Calculated properties

complexation of aqueous [MoO2(C6H5O2)2] by C6H6O2 to form [MoO(C6H4O2)(C6H5O2)2] with loss of H2O, ligand, in any protonation state: catecholate by r2SCAN-D4/SMD//B3LYP-D4 with 12 explicit outer waters (remark: not checked against measurements, and ωB97M-V/SMD's mean absolute error on binding constants is 2.5 log units) → log10 equilibrium constant (25 °C) -3.9
the aqueous equilibrium [Ti(OH)4(H2O)2] + C6H15NO3 ⇌ [Ti(C6H13NO3)(OH)2] + 4 H2O, ligand, in any protonation state: triethanolamine by ωB97M-V/SMD//B3LYP-D4 with 12 explicit outer waters (remark: not checked against measurements, and ωB97M-V/SMD's mean absolute error on binding constants is 2.5 log units) → log10 equilibrium constant (25 °C) 11.4, standard reaction free energy ΔG° at 25 °C -65.3 kJ mol⁻¹
[SiO(OH)3]⁻ + C6H6O = [SiO(C6H5O)(OH)2]⁻ + H2O (aqueous), ligand, in any protonation state: phenolate by ωB97M-V/SMD//B3LYP-D4 with no outer waters (remark: not checked against measurements, and ωB97M-V/SMD's mean absolute error on binding constants is 9.3 log units) → log10 equilibrium constant (25 °C) -2.7, standard reaction free energy ΔG° at 25 °C 15.6 kJ mol⁻¹
the aqueous equilibrium [Si(C2O4)2(OH)2]²⁻ + C2H2O4 ⇌ [Si(C2O4)3]²⁻ + 2 H2O, ligand, in any protonation state: oxalate by r2SCAN-D4/SMD//B3LYP-D4 with 12 explicit outer waters (remark: not checked against measurements, and ωB97M-V/SMD's mean absolute error on binding constants is 2.5 log units) → log10 equilibrium constant (25 °C) 0.9
the aqueous equilibrium [TaO(OH)4(H2O)]⁻ + C6H6O3 ⇌ [TaO(C6H5O3)(OH)3]⁻ + 2 H2O, ligand, in any protonation state: maltolate by r2SCAN-D4/SMD//B3LYP-D4 with no outer waters (remark: not checked against measurements, and ωB97M-V/SMD's mean absolute error on binding constants is 9.3 log units) → log10 equilibrium constant (25 °C) 8.3
complexation of aqueous [ReO3(OH)(H2O)] by C2H5NO2 to form [ReO3(C2H4NO2)(H2O)] with loss of H2O, ligand, in any protonation state: glycinate by ωB97M-V/C-PCM//B3LYP-D4 with no outer waters (remark: not checked against measurements, and ωB97M-V/SMD's mean absolute error on binding constants is 9.3 log units) → log10 equilibrium constant (25 °C) 7.2
reaction [Zr(OH)4(H2O)2] + C6H5NO2 ⇌ [Zr(C6H4NO2)(OH)3(H2O)] + 2 H2O in aqueous solution, ligand, in any protonation state: picolinate by ωB97M-V/SMD//B3LYP-D4 with 12 explicit outer waters (remark: not checked against measurements, and ωB97M-V/SMD's mean absolute error on binding constants is 2.5 log units) → log10 equilibrium constant (25 °C) 7.0, standard reaction free energy ΔG° at 25 °C -40.0 kJ mol⁻¹
the aqueous equilibrium [Pt(OH)4(H2O)2] + C3H4O4 ⇌ [Pt(C3H2O4)(OH)2(H2O)2] + 2 H2O, ligand, in any protonation state: malonate by r2SCAN-D4/SMD//B3LYP-D4 with 12 explicit outer waters (remark: not checked against measurements, and ωB97M-V/SMD's mean absolute error on binding constants is 2.5 log units) → log10 equilibrium constant (25 °C) 8.8